## KBaSb in F$\bar{4}$3m, temperature: 900, bands: hse06, doping: 19
r2SCAN's bands fitted to HSE06's (without spin-orbit coupling) results
HSE06 band gap of the band structure used (negative for band overlap): 1.77 eV

## Ca$_{2}$ReAgH$_{6}$ in Fm$\bar{3}$m, temperature: 600, bands: hse06, doping: 21
r2SCAN's bands fitted to HSE06's (without spin-orbit coupling) results
HSE06 band gap of the band structure used (negative for band overlap): 1.89 eV